Simulation summary

intermediate of the gas-phase ligand exchange Ru(CH2CHCH2)2(cod) + Al(CH3)3 → Ru(CH2CHCH2)(CH3)(cod) + Al(CH2CHCH2)(CH3)2, singlet, with both the old and the new bonds; cod: 1,5-cyclooctadiene by PW6B95-D3(BJ)//ωB97X-D3(BJ) (remark: not checked against measurements) → enthalpy change from the free reactants at 298 K 36.8 kJ/mol